Simulation summary

compound  case  method  remark  electronic energy change of the reaction, ΔE [eV]  Δ_rG at 200 °C, p_i = 1 bar for every gas [eV]  Δ_rG at 300 °C, p_i = 1 bar for every gas [eV]  Δ_rG at 400 °C, p_i = 1 bar for every gas [eV]
reaction Ru(EtCp)(dmpd)(g) + 14 O2(g) → Ru(s) + 14 CO2(g) + 10 H2(g)  dmpd: 2,4-dimethylpentadienyl  optB88-vdW//rev-vdW-DF2  this method missed its lab check, putting depositions too far uphill  -54.66  -60.99  -62.01  -63.06